crystal; method; remark; result
the reaction RuCp2* + H* → Ru(Cp)* + CpH* on Ru(10-11); harmonic transition-state theory on optB88-vdW//rev-vdW-DF2; "the same calculation in rev-vdW-DF2 missed its lab check on barriers; the path may rise further; a lower path, on which other bonds change too, may exist; only an estimate, as no saddle converged"; "200 °C forward rate constant per site at unit coverages, log10(k/s⁻¹) -3.2; 300 °C forward rate constant per site at unit coverages, log10(k/s⁻¹) -0.4; 400 °C forward rate constant per site at unit coverages, log10(k/s⁻¹) 1.6; log10(k_rev/s⁻¹) at 300 °C, per site at unit coverages -20.3"
loss of one H atom from adsorbed CCHCHCHCCHO to the Mo(111) surface, leaving CCCHCHCCHO* and H*; harmonic transition-state theory on r2SCAN+rVV10//rev-vdW-DF2; the same calculation in rev-vdW-DF2 missed its lab check on barriers; "200 °C forward rate constant, log10(k/s⁻¹) 11.5; 300 °C forward rate constant, log10(k/s⁻¹) 11.8; 400 °C forward rate constant, log10(k/s⁻¹) 12.0; log10(k_rev/s⁻¹) at 300 °C, per site at unit coverages 4.2"